{"formula": "gas-phase dissociative electron attachment e⁻ + Si(OMe)3(dmp) → Si(OMe)2(dmp) + OCH3⁻", "case": "dmp: 3-dimethylaminopropyl", "xc": "PBE0-D3(BJ)//ωB97X-D3(BJ)", "remark": "not checked against measurements", "thermochemical threshold at 0 K [eV]": 3.40}